Computed values

Task: estimate the r²SCAN result for an O atom (bonded to 1 In and 3 Zn; 3.72 Å from the defect) at interstitial H (charge -1; as H on metal; nearest metals Zn at 1.7 Å, In at 1.9 Å, Zn at 2.9 Å, Zn at 3.4 Å and Ga at 3.5 Å) in amorphous In-Ga-Zn oxide (In:Ga:Zn = 2:1:3) (remark: such values missed their lab check; a learned potential made the glass; usually not the lowest form at this charge; includes a lasting rearrangement of the glass).
Answer: C_Q(¹⁷O) -1.95 MHz and electric-field-gradient (EFG) asymmetry η 0.77

Q: What does r2SCAN with HSE06 band edges give for a substitutional hafnium impurity at the aluminum site in ordered Ga0.875Al0.125As (F-43m) (ordered alloy) (remark: this method missed its lab check on levels)?
A: The zero-phonon line for hole capture in charge state 0 is 1.32 eV, the relaxation energy E_rel (hole capture, initial charge 0) is 0.08 eV and the full width at half maximum of the emission band at 300 K for hole capture at charge 0 is 0.15 eV.

Task: estimate the r2SCAN molecular dynamics result for the recoil ejection of AlF from the surface of initially clean Al(110) with 6.7 F atoms added per nm² (AlF kicked as a unit along the outward surface normal, shared ligands included, bound by 7 Al-Al and 1 F-Al bonds, Al 3.85 Å below the topmost atom, 0.90 nm² supercell, T = 0 K, one 4.446 eV recoil trajectory).
Answer: net potential-energy increase ΔE_p after 13.79 fs 0.80 eV, net potential-energy increase ΔE_p after 26.03 fs 1.80 eV, net potential-energy increase ΔE_p after 47 fs 2.58 eV, net potential-energy increase ΔE_p after 79.69 fs 2.68 eV, net potential-energy increase ΔE_p after 128.72 fs 3.35 eV and net potential-energy increase ΔE_p after 171.22 fs 3.45 eV

Q: What does RPBE ΔSCF on r2SCAN+rVV10 geometries give for a C atom (in C3H9Si; bonded to 3 H and Si) of the adsorbed product of the step SiMe3(NMe2) → SiMe3* + NMe2* on clean Ru(0001) surface (coverage = 0.99/nm2) (remark: its lab check passed, but had no case like this; the product may have lower forms)?
A: The C 1s core-level binding energy (CLBE, Fermi-level reference, aligned to one measured peak) is 283.75 eV.

Task: estimate the HSE06 result for a substitutional tin impurity at the selenium site in ordered ZnSe0.25S0.75 (P-43m) (ordered alloy).
Answer: FWHM at 300 K of the luminescence from electron capture by a centre of charge +1 0.40 eV

Task: estimate the LAK + defect scattering theory result for the complex formed by a molybdenum monovacancy and the boron interstitial in molybdenum disilicide (MoSi2) (I4/mmm) (in a hole beside the vacant site) (remark: not checked against measurements; only the initial slope, as a whole at.% may add far less).
Answer: orientationally averaged specific residual resistivity (dilute limit) 596 μΩ cm per at.%

Q: What does r2SCAN molecular dynamics give for one impact of a neutral 5 eV H atom on bare amorphous Al2O3 (target at 0 K, bombarded at normal incidence, line of incidence 0.79 Å from O (0.6 Å below the surface) and 0.88 Å from Al (1.2 Å below), depth zero at the highest host atom, negative on the vacuum side) (remark: one trajectory, not a mean; a learned potential made the glass)?
A: The depth of the incident particle at 12.9 fs is 0.02 Å, the depth of the incident particle at 15.3 fs is -0.33 Å, the depth of the incident particle at 17.7 fs is -0.69 Å, the depth of the incident particle at 20 fs is -1.06 Å and the depth of the incident particle at 22.3 fs is -1.43 Å.

Q: What does r2SCAN+rVV10 on rescaled r2SCAN geometries give for the V_N–F complex in niobium nitride (NbN) (P-6m2) (F neighbouring 6 Nb and 8 N, vacancy creation included, F from HF precursor giving off H2, N removed to its elemental phase) (remark: not checked against measurements)?
A: The energy of solution ΔE_sol (ZPE not included) is 4.11 eV and the heat of solution with the ZPE correction calculated in r2SCAN is 4.06 eV.

Task: estimate the r2SCAN+rVV10 on rescaled r2SCAN geometries result for the oxygen interstitial in niobium carbide (NbC) (Fm-3m) (O pushes one C aside and takes its lattice position, O2 atmosphere at 1 bar, barring compound formation) (remark: not checked against measurements; the defect's cell may have distorted, which slightly raises its energy).
Answer: base-10 logarithm of the solid solubility of oxygen at 100 °C in atoms per matrix atom -20.6, base-10 logarithm of the solid solubility of oxygen at 400 °C in atoms per matrix atom -12.8 and base-10 logarithm of the solid solubility of oxygen at 800 °C in atoms per matrix atom -9.1

Q: What does transition-state theory on PBEsol give for an individual F atom on an uncovered InAs(110) substrate (remark: the same calculation in r2SCAN+rVV10 missed its lab check on barriers; the search for paths was incomplete; the prefactor is assumed, and may be tenfold off)?
A: The hopping rate per path in the easiest direction at 25 °C is 1.1e+09 s⁻¹, the hopping rate per path in the easiest direction at 100 °C is 7.8e+09 s⁻¹, the hopping rate per path in the easiest direction at 250 °C is 7.9e+10 s⁻¹ and the hopping rate per path in the easiest direction at 400 °C is 3.1e+11 s⁻¹.

Q: What does HSE06 ΔSCF give for a C atom (bonded to 4 Si at 1.82 to 2.00 Å; 2.0 Å from the defect's centre; 0.3 Å into the 4H-SiC from the interface) at a Si dangling bond (backed by three C) (charge -1; at the interface) in a stack of SiO2 on (1-100)-oriented SiC (4H polytype) (remark: atoms' shifts narrowly missed their lab check; one small model of the interface)?
A: The ΔE_B(C 1s) relative to the same atom in the defect-free system is -1.04 eV.

Task: estimate the ωB97M-V//ωB97X-D3(BJ) result for gaseous TiEt3 (name: triethyltitanium) (remark: not checked against measurements; a ground state's spin is unsure).
Answer: adiabatic electron affinity (AEA) for forming the rearranged anion 0.47 eV

Q: What does HSE06 on r2SCAN geometries give for an H atom (neighbours Zn at 1.68 Å (which has 3 O), Ga at 1.89 Å (4 O); nearest O at 2.42 and 2.49 Å) at interstitial H (charge -1; as H on metal; nearest metals Zn at 1.7 Å, Ga at 1.9 Å, Ga at 2.8 Å, In at 2.8 Å and Zn at 2.9 Å) in amorphous In-Ga-Zn oxide (In:Ga:Zn = 1:3:6) (remark: such values missed their lab check, which had only other elements; a learned potential made the glass; usually not the lowest form at this charge)?
A: The quadrupolar coupling C_Q(²H) is 0.067 MHz and the electric-field-gradient (EFG) asymmetry η is 0.03.

Task: estimate the r2SCAN+rVV10 result for the reaction GaCl3(g) → GaCl2* + Cl* (dissociative adsorption; GaCl2 goes to the Ga atom and Cl to the As atom) at two top atoms that face each other across a trough (bare Ga and bare As) on clean GaAs(110) (1.35 nm² cell).
Answer: ZPE shift of the forward reaction barrier, from the adsorbed state -0.04 eV, zero-point vibrational energy (ZPVE) correction to the TS energy, relative to the separated reactants -0.01 eV, ZPE shift of the initial-state adsorption energy (before reaction) 0.03 eV and zero-point energy correction to the reaction energy from the separated reactants to the product 0.01 eV

Task: estimate the r2SCAN+rVV10 result for ZrCp(NMe2)3 adsorbed on a free monolayer of WS2 (coverage 0.72 per nm², intact).
Answer: surface distortion energy 0.00 eV, deformation energy of the adsorbate 0.04 eV, interaction energy between the distorted adsorbate and distorted surface -0.78 eV and non-local van der Waals contribution to the adsorption energy -0.64 eV

Q: What does PBEsol ΔSCF on r2SCAN+rVV10 geometries give for an N atom (bonded to 3 C, and to Co of the surface) of intact adsorbed NEt3 on clean Co(0001) surface (coverage = 1.19/nm2) (remark: not checked against measurements; the hole is probably overscreened in this small cell)?
A: The core-level N 1s binding-energy shift (relative to N bonded to 3 C in gaseous NEt3, after adding the adsorbate-free surface's work function) is 0.49 eV.